First-principles data

At the GFN1-xTB (tight binding) level, Si₇C₄Ge₃ (space group R3m, #160) (under 0.5 GPa) shows a mean atomic volume of 16.2 A^3/atom.